We ran r2SCAN on orthorhombic KScSe₂O₆ [Pnma, No. 62] and found that its magnitude of CQ(Sc) is 4.11 MHz and its highest nuclear quadrupole resonance frequency of scandium is 0.820 MHz.

We ran r2SCAN on monoclinic Ru₂MoV₈ [C2/m, No. 12] and found that its shear modulus μ is 89.0 GPa, its elastic modulus (E) is 237 GPa, its Poisson's ratio ν is 0.33, its density is 7.96 g cm⁻³, its bulk modulus −V(∂P/∂V) is 234 GPa and its A^U is 0.58.

We ran r2SCAN+rVV10 on monoclinic CaGeSe₂ [Pm, No. 6] and found that its slope of Eg versus pressure is -50.5 meV/GPa, its theoretical dE_g/d ln V is 2.17 eV, its theoretical rate of change of the minimum vertical gap with the natural logarithm of volume is 2.14 eV and its bulk modulus −V(∂P/∂V) is 43.0 GPa.

We ran r2SCAN+rVV10 on tetragonal MnNiSe₂ [P4/mmm, No. 123] and found that its DOS(EF) is 0.11 per eV per atom.